Task: estimate the r²SCAN+rVV10 result for Bi on Se's site in monoclinic As2Se3 (space group P21/c) (on the 4e site with 2 As neighbours at a mean 2.45 Å).
Answer: Bader charge of the Bi atom in charge state +3 0.88 e, Bader charge of the Bi atom in charge state +2 0.78 e, Bader charge of the Bi atom in charge state +1 0.72 e, Bader charge of the Bi atom in charge state 0 0.52 e and Bader charge of the Bi atom in charge state -1 0.34 e